Simulation summary

crystal	space group	system	method	electron affinity [eV]
ordered Sn0.5Ge0.5O2	P-421m	(100) slab, 4.6 Å film	PBEsol	5.79
zinc-blende AlP	F-43m	(110) slab, 3.9 Å film	PBE	3.81
tetragonal SiS2	-	(110) slab, 13.4 Å film	PBE+D3	4.30
MgV2O6	C2/m	(110) slab, 6.5 Å film	LAK	4.89